DFT results

According to r2SCAN+rVV10, Bi6 cluster adsorbed on clean TaC(100) (putative global minimum, unreacted with the surface) (remark: this method missed its lab check) has an island binding energy per atom with respect to well-separated adatoms (> 0 if bound) of -0.21 eV, a single-atom removal energy, referenced to an isolated adatom on the surface of -0.36 eV, a mean adsorption energy per atom relative to free atoms (positive = exothermic) of 2.71 eV, a fragmentation energy into adsorbed clusters of 4 and 2 atoms of -0.14 eV and a fragmentation energy into adsorbed clusters of 3 and 3 atoms of 0.15 eV.

According to rev-vdW-DF2, a 3-atom Zn cluster on bare β-Si3N4(0001) (lowest form found, unreacted with the surface) (remark: the same calculation in r2SCAN+rVV10 missed its lab check; the intact adatom is only metastable; the surface is metastable, as it has a lower form) has an island binding energy per atom with respect to well-separated adatoms (> 0 if bound) of 0.38 eV and a single-atom removal energy, referenced to an isolated adatom on the surface of 1.53 eV.

According to DFT (PBEsol), a 3-atom Al cluster on monolayer 1T-HfS2 (lowest form found, unreacted with the surface) (remark: the same calculation in r2SCAN+rVV10 missed its lab check; the flat form isn't level) has an island binding energy per atom with respect to well-separated adatoms (> 0 if bound) of -0.03 eV, a single-atom removal energy, referenced to an isolated adatom on the surface of 0.06 eV, a ΔE per atom relative to bulk metal of 0.99 eV and a mean adsorption energy per atom relative to free atoms (positive = exothermic) of 2.82 eV.

According to r2SCAN+rVV10, an adsorbed aluminum cluster of 2 atoms on the clean W-terminated WC(0001) surface (putative global minimum, unreacted with the surface) (remark: this method missed its lab check) has an island binding energy per atom with respect to well-separated adatoms (> 0 if bound) of 0.44 eV and a single-atom removal energy, referenced to an isolated adatom on the surface of 0.88 eV.

According to r2SCAN+rVV10, a supported W6 cluster on low-cristobalite SiO$_2$(101) covered with OSiMe3 at 2.4 groups/nm² and OH at 2.4 groups/nm² (putative global minimum, unreacted with the surface) (remark: this method missed its lab check; may include a change of the surface itself; an atom lies within the surface; includes the cost of raising sunken adatoms to the surface; rests on an intact structure that is metastable against reacting with the surface) has an island binding energy per atom with respect to well-separated adatoms (> 0 if bound) of 4.12 eV and a single-atom removal energy, referenced to an isolated adatom on the surface of 5.65 eV.

According to r2SCAN+rVV10, a 2-atom Ru cluster on hydroxylated monoclinic HfO$_2$($\bar{1}$11), with 2.3 terminal OH and 2.3 bridging OH per nm² (putative global minimum, unreacted with the surface) (remark: this method missed its lab check; the intact adatom is only metastable; rests on an intact structure that is metastable against reacting with the surface) has an island binding energy per atom with respect to well-separated adatoms (> 0 if bound) of 0.31 eV and a single-atom removal energy, referenced to an isolated adatom on the surface of 0.61 eV.

According to RPBE, a 5-atom Rh cluster on bare IrO2(110) (lowest form found, unreacted with the surface) (remark: the same calculation in r2SCAN+rVV10 missed its lab check; the thin slab distorts) has an island binding energy per atom with respect to well-separated adatoms (> 0 if bound) of 0.86 eV, a ΔE per atom relative to bulk metal of 0.96 eV, a mean adsorption energy per atom relative to free atoms (positive = exothermic) of 4.02 eV and a fragmentation energy into adsorbed clusters of 3 and 2 atoms of 1.83 eV.

At the DFT (PBEsol) level, In4 cluster adsorbed on clean InP(110) (putative global minimum, unreacted with the surface) (remark: the same calculation in r2SCAN+rVV10 missed its lab check; the flat form isn't level) shows an island binding energy per atom with respect to well-separated adatoms (> 0 if bound) of 0.32 eV, a single-atom removal energy, referenced to an isolated adatom on the surface of 0.49 eV, a mean adsorption energy per atom relative to free atoms (positive = exothermic) of 2.45 eV and a fragmentation energy into adsorbed clusters of 2 and 2 atoms of 0.67 eV.